Simulation summary

## CuAsSe (space group P-3m1)
DFT (PBEsol) results
compression modulus: 75 GPa

## tetragonal MoPt2Cu (space group P4/mmm, No. 123)
PET-OMat-S (machine-learned potential) results
compression modulus: 208 GPa

## rhombohedral MgLa2SnO6 (space group R-3, No. 148)
optPBE-vdW results
average volume per atom: 13.3 Å3/atom

## MgZn3SeS2Te (space group Amm2)
r2SCAN meta-GGA results
average volume per atom: 23.3 Å3/atom

## BeHgMnTe3 (space group Imm2)
r2SCAN meta-GGA results
remark: not the ground state
lowest ω_opt(Γ) (< 0 if imaginary): 26.13 cm-1

## monoclinic AuCd2InSe4 (space group Cm, No. 8)
HSE06 hybrid DFT results
heat of formation: -0.56 eV per atom

## Mg2CdP2 (space group P3m1)
WC results
reciprocal of the direction-averaged inverse hole effective mass: 0.312 m₀

## tetragonal aluminum monoxycarbide (Al2CO) (space group I-42d, No. 122)
vdW-DF3-opt1 results
electron effective mass: 0.37 m₀